First-principles data

Formula, Space group, Method, Result
monoclinic magnesium chloride MgCl6, "C2/m, #12", DFT-HSE06, calculated band-gap energy 3.41 eV
Ta3GaC, Cmcm, DFT-r2SCAN, formation energy -0.55 eV atom⁻¹